{"compound": "Co₂SiGe", "space_group": "#26", "system": "+1.6% uniaxial deformation along [100], cell otherwise fixed", "method": "LAK", "density of states within about 0.2 eV of the Fermi level [states/eV per atom]": 0.634}
{"compound": "CdHg₂S₃ (cadmium mercury sulfide)", "space_group": "#21", "method": "MACE-MPA-0 (machine-learned potential)", "remark": "without LO-TO splitting", "highest zone-center phonon frequency [cm-1]": 253}
{"compound": "GeSi₂N₄", "space_group": "#6", "system": "-2% strain applied along the [001] axis", "method": "AM05", "hole mass (harmonic mean over directions) [m_e]": 1.176}
{"compound": "Hg₂AsBr", "space_group": "#166", "method": "MACE-MPA-0 (machine-learned potential)", "lowest optical phonon at the zone centre (negative if imaginary) [cm⁻¹]": -46.05}